Simulation summary

* clean Cu(111), dicarbonyl(cyclopentadienyl)(ethyl)ruthenium adsorbed on a full inhibitor layer of aniline (bound by aniline → C6H6N* + ½ H2; 5.4 per nm²), 1.48 nm² periodic slab, gas held at 10 Pa: transition-state theory on rev-vdW-DF2//r2SCAN+rVV10 (remark: not checked against measurements; with estimated vibrations) log10 of the equilibrium fractional coverage by the intact molecule, ignoring reactions (250 °C) -10.7
* aminated m-HfO2(001) slab carrying bridge-bonded NH2 (3.8 nm⁻²) and bridge-bonded OH (3.8 nm⁻²), reaction N-H* + MoCl5 → N-MoCl4* + HCl, slab cell with a surface area of 1.06 nm²: HSE06-D3(BJ)//r2SCAN+rVV10 (remark: not checked against measurements; other bonds change too; the slab has a lower form) reaction energy (from the separated reactants to the adsorbed products) -2.95 eV, reaction energy (from the separated reactants to the separated products) -2.35 eV, desorption energy of the gaseous product 0.59 eV